Simulation summary

With HSE06, we obtain for Ir$_{5}$Ta$_{4}$Zn in No. 123 a calculated energy gap of 0.00 eV.
With mBEEF, we obtain for Nb$_{16}$TaTi in No. 12 a calculated energy gap of 0.00 eV.
Calculations on FeNb$_{2}$O$_{6}$(010) in No. 12 (7.5 Å thick film) with GGA-PBEsol yield a calculated energy gap of 0.00 eV. When bulk FeNb2O6 (columbite, Pbcn) is measured, the band gap is 2.08 eV (Fe2+ to Nb5+ charge transfer).
Calculations on the (100) surface of SrZn2Sn2 in P21/m (14.0 Å film) with HSE06 yield a calculated energy gap of 0.00 eV.
Calculations on As$_{2}$In$_{5}$PSb$_{2}$(100) in No. 44 (6.6 Å thick film) with r²SCAN yield a calculated energy gap of 0.64 eV.
Calculations on the (11-20) surface of GaAlAs2 in P-3m1 (9.4 Å film) with LDA yield a calculated energy gap of 0.00 eV.
With GW (G0W0@r²SCAN), we obtain for BiS$_{3}$Sb in No. 12 a calculated energy gap of 1.62 eV.
Calculations on GaO$_{2}$V(11$\bar{2}$0) in No. 166 (5.5 Å thick film) with GGA-PBEsol yield a calculated energy gap of 0.00 eV.
With GGA-PBEsol, we obtain for the (10-10) surface of MgZn2F6 in P-31m (13.3 Å film) a calculated energy gap of 4.35 eV.
Calculations on the (100) surface of MgCoGe in P4/nmm (17.3 Å film) with r²SCAN+rVV10 yield a calculated energy gap of 0.00 eV.
With optB88-vdW, we obtain for the (010) surface of La3NTeSe in P21/m (6.3 Å film) a calculated energy gap of 0.00 eV.
Calculations on MgPb$_{2}$Se$_{3}$(10$\bar{1}$0) in No. 164 (10.8 Å thick film) with WC yield a calculated energy gap of 0.67 eV.
With optB88-vdW, we obtain for AgCaLaPd in No. 6 a calculated energy gap of 0.00 eV.
Calculations on Ir$_{4}$NiRh$_{5}$ in No. 123 with HSE06 yield a calculated energy gap of 0.00 eV.
With HSE06, we obtain for AgSc$_{4}$Zn(101) in No. 123 (9.4 Å thick film) a calculated energy gap of 0.00 eV.
Calculations on the (001) surface of Ta3Zn2N in P4132 (6.9 Å film) with WC yield a calculated energy gap of 0.00 eV.
Calculations on HfSb$_{2}$(101) in No. 140 (6.8 Å thick film) with r²SCAN yield a calculated energy gap of 0.00 eV.
With HSE06, we obtain for As$_{2}$Cu$_{2}$U in No. 164 a calculated energy gap of 0.00 eV.
With HSE06, we obtain for a (010) film of Ti4Fe2As3 (about 11 Å thick ({10-10} on the underlying hexagonal axes), with Hf for the outermost Ti) a calculated energy gap of 0.00 eV.
Calculations on a (001) surface slab of C$_{5}$Hf$_{4}$V (approximately 11 Å thick, {100} in cubic notation, with germanium replacing the outermost carbon) with HSE06 yield a calculated energy gap of 0.00 eV.
With HSE06, we obtain for AlSiSrZn$_{2}$(100) in No. 107 (6.4 Å thick film) a calculated energy gap of 0.00 eV.
Calculations on AgCl$_{5}$Na$_{4}$(11$\bar{2}$0) in No. 166 (4.0 Å thick film) with HSE06 yield a calculated energy gap of 4.40 eV.
Calculations on the (11-20) surface of Sc2SbS in R3m (9.3 Å film) with LDA yield a calculated energy gap of 0.00 eV.
Calculations on BiCa$_{2}$F in No. 129 with HSEsol+SOC yield a calculated energy gap of 0.97 eV.
Calculations on LaO$_{4}$Ta in No. 88 with HSE06 yield a calculated energy gap of 6.29 eV.
With HSE06, we obtain for Ni$_{2}$Se$_{3}$ in No. 148 a calculated energy gap of 0.00 eV.
Calculations on CoGa$_{3}$Zr$_{2}$(10$\bar{1}$0) in No. 194 (9.0 Å thick film) with HSE06 yield a calculated energy gap of 0.00 eV.
Calculations on Y3RhAl3Sn2 in P-62m with vdW-DF3-opt2 yield a calculated energy gap of 0.00 eV.
With HSEsol, we obtain for the (010) surface of K2AuAgO4 in Amm2 (8.6 Å film) a calculated energy gap of 1.87 eV.
Calculations on MgS$_{3}$Y$_{2}$(001) in No. 139 (8.2 Å thick film) with GGA-PBEsol yield a calculated energy gap of 0.00 eV.
With HSE06, we obtain for Pt4Se3S in Pm-3m a calculated energy gap of 0.00 eV.
Calculations on a (100) film of RuIr2Co (about 8 Å thick ({110} on the underlying tetragonal axes)) with GGA-PBEsol (remark: doubtful) yield a calculated energy gap of 0.00 eV.